{"compound": "the reaction Ru(dmbd)(CO)3* → Ru(CO)3* + dmbd* on Ru/Si-terminated CsCl-type RuSi(110)", "system": "dmbd: 2,3-dimethylbutadiene", "method": "r2SCAN+rVV10//rev-vdW-DF2", "remark": "this method puts whole depositions too far uphill", "energy of reaction with all species adsorbed separately [eV]": -1.83}
{"compound": "clean W(110)", "system": "reaction Hf(NMe2)4 → C8H23HfN4* + H* (by C-H scission; Hf(NMe2)4 = tetrakis(dimethylamido)hafnium) at a full inhibitor layer of chlorotrimethylsilane (bound by SiMe3Cl → SiC3H9* + Cl*; 2.0 per nm²), in-plane cell area 1.48 nm²", "method": "rev-vdW-DF2//r2SCAN+rVV10", "remark": "not checked against measurements; a product has no bond to the surface, and might desorb; the inhibitors move aside, over an unknown barrier", "E(adsorbed products) − E(separated reactants) [eV]": -0.14}
{"compound": "surface reaction Ta(NH3)F2(a) → Ta(NH3)F(a) + F(a) on the N termination of ε-TaN(10-11)", "method": "RPBE//rev-vdW-DF2", "remark": "this method puts whole depositions too far uphill", "energy of reaction with all species adsorbed separately [eV]": -0.34}
{"compound": "2×1-reconstructed Si(100) with both atoms of each dimer terminated by one H apiece", "system": "reaction Si-H* + MoO2Cl2 → Si-MoO2Cl* + HCl (with one of its O inserted into a bond of the surface), in-plane cell area 1.18 nm²", "method": "HSE06-D3(BJ)//r2SCAN+rVV10 with a ωB97M-V cluster correction", "remark": "not checked against measurements; a structure isn't fully relaxed; other bonds change too", "overall reaction energy, separated reactants to separated products [eV]": -0.28, "gaseous product desorption energy [eV]": 0.55}
{"compound": "SiHOH* dissociation into OH* and SiH* on Ru(0001)", "method": "optB88-vdW//rev-vdW-DF2", "remark": "not checked against measurements; a bond is so stretched that an adsorbate may be little more than its pieces", "energy of reaction with all species adsorbed separately [eV]": 0.82}
{"compound": "the reaction NH2* + O* → NH* + OH* on Rh(111)", "method": "optB88-vdW//rev-vdW-DF2", "remark": "not checked against measurements", "energy of reaction with all species adsorbed separately [eV]": 0.04}
{"compound": "clean Pt(111)", "system": "reaction Hf(NMe2)4 → Hf(NMe2)3* + NMe2* (Hf(NMe2)4 = tetrakis(dimethylamido)hafnium) at a full inhibitor layer of acetylacetone (enol) (bound by Hacac → C5H7O2* + ½ H2; 2.4 per nm²), in-plane cell area 1.67 nm²", "method": "optB88-vdW//r2SCAN+rVV10", "remark": "not checked against measurements; other bonds change too; the inhibitors move aside, over an unknown barrier", "E(adsorbed products) − E(separated reactants) [eV]": -0.38}
{"compound": "the reaction SiCl3OC(CH3)(CHC(CH3)(O))* → acac* + SiCl3* on Si-terminated CoSi2(111)", "system": "acac: acetylacetonate", "method": "RPBE//rev-vdW-DF2", "remark": "not checked against measurements; a lower, chelated state may have been missed", "energy of reaction with all species adsorbed separately [eV]": -0.64}